DFT results

1. CH2CH2OH(ads) on Ru(0001) at a preadsorbed hfac coverage of 1.3 nm⁻², 1.59 nm² cell, hfac: hexafluoroacetylacetonate: rev-vdW-DF2 (remark: this method missed its lab check on clean surfaces; the clean surface's cell may differ in width) change in adsorption energy from the clean surface (positive if weaker) -0.39 eV